DFT results

| formula | space group | system | theory | calculated band gap [eV] |
|---|---|---|---|---|
| LiNSr₂Te | P4/mmm | - | r²SCAN-L | 0.29 |
| Co₂NiPdZr₈ | P422 | - | HSE03 | 0.00 |
| Cd₂HgPbSTe₃ | Pm | - | evGW0@r²SCAN | 1.00 |
| AgIn₂LiSSe₃ | P1 | - | HSE12s | 2.02 |
| B₃InN₃P | R3m | - | r²SCAN-L | 0.45 |
| Au₅Pt | C2/m | external pressure of 8 GPa | HSE12 | 0.00 |
| Ge₅Si | I4̄m2 | +1.6% isotropic strain within the (001) plane | HSE06 hybrid DFT | 0.81 |
| ordered BeZnTe₁.₅S₀.₅ | Pm | - | HSE06 hybrid DFT | 1.85 |